First-principles data

| formula | space group | case | method | remark | result |
|---|---|---|---|---|---|
| BN | F-43m | recoiling B atom, bonded to 4 N, 184-atom cell at 0 K, kicked about 3° off [-1-1-1], 68° from pointing at a bonded neighbour, on a line that passes 0.2 Å from the N atom 4.7 Å ahead, one trajectory after a recoil of 61.6 eV | RPBE on r2SCAN geometries | not checked against measurements | trajectory's peak potential energy above that of the defect-free crystal 43.96 eV |
| 4H-carborundum | - | rhodium interstitial defect (Rh_{i}), 4H polytype, charge 0, spin 1/2, about C1 symmetry, nucleus: Si with 4 C at 1.78 to 1.89 Å, 5.3 Å from the atom with the most spin | HSE06 hybrid DFT | the isotropic part lacks core polarization | ²⁹Si principal hyperfine coupling constant (smallest in magnitude) -16.6 MHz; ²⁹Si hyperfine parameter A2 (principal values ordered by magnitude) -16.7 MHz; largest-magnitude principal value of the ²⁹Si hyperfine tensor -24.3 MHz |
| F/Ge(110) at a coverage of one F on every top-layer Ge atom | - | etch step (*Ge)(*GeF)2GeF + H2O(g) → (*Ge)(*GeF)2Ge(OH) + HF(g) (H2O replacing F), 1.36 nm² slab model | r2SCAN+rVV10 | - | outward dipole difference per cell, μ_final − μ_initial, between the surfaces after and before the step, with any gaseous product desorbed 0.10 e Å |
| amorphous In-Ga-Zn-O (In:Ga:Zn = 2:3:1) | - | Ga atom (neighbours O at 1.87, 1.87 and 1.99 Å; nearest metal Ga at 2.82 Å; 1.98 Å from the defect) with the most spin in its sphere at an O vacancy holding one H (charge 0; as H on metal; the missing O was bonded to 2 In and 2 Ga; nearest metals Ga at 2.0 Å, Ga at 2.0 Å, In at 2.5 Å, In at 2.5 Å and In at 3.5 Å) | HSE06 on r2SCAN geometries | not checked against measurements; a learned potential made the glass; this method's Ga and In couplings were 30 to 70% too small in two measured radicals; the isotropic part lacks core polarization; this form is never the stable one in HSE06 | ⁶⁹Ga isotropic hyperfine coupling constant 3191 MHz; ⁶⁹Ga principal hyperfine coupling (smallest in magnitude) 3112 MHz; ⁶⁹Ga hyperfine principal value (intermediate in magnitude) 3114 MHz; ⁶⁹Ga hyperfine principal value (largest in magnitude) 3348 MHz |
| the gas-phase dissociative electron attachment e⁻ + TeCl(NHtBu) → TeCl + NHtBu⁻ | - | - | CCSD(T)//ωB97X-D3(BJ) | not checked against measurements | 0 K thermochemical threshold energy 1.48 eV |
| added Ag atom in a-In2O3 | - | EF − E_VBM = Eg/2 | r2SCAN+rVV10 on r2SCAN geometries | not checked against measurements; a learned potential made the glass | minimum-energy charge state q 1 e |
| amorphous In-Ga-Zn oxide (In:Ga:Zn = 3:2:1) | - | O atom (neighbours Ga at 1.84 Å (which has 5 O), In at 2.03 Å (5 O), In at 2.15 Å (6 O)), defect-free, quenched sample 4 | LAK ΔSCF on r2SCAN geometries | not checked against measurements; a learned potential made the glass | O 1s core-level shift (CLS) from the mean O binding energy in the pristine film -0.14 eV |
| amorphous ternary oxide containing gallium and zinc in a mole ratio of 1 to 1 | - | H atom (neighbours Ga at 1.77 Å (which has 4 O), Ga at 1.77 Å (3 O); nearest O at 2.50 and 2.52 Å) at an O vacancy holding two H (charge +2; as one H on metal and a hydroxyl; the missing O was bonded to 2 Ga and 1 Zn; nearest metals Ga at 1.7 Å, Ga at 1.9 Å, Zn at 2.3 Å, Zn at 2.7 Å and Ga at 3.4 Å) | LAK on r2SCAN geometries | such values missed their lab check, which had only other elements; a learned potential made the glass | electric quadrupole coupling constant C_Q of the ²H nucleus 0.074 MHz; η (EFG) 0.11 |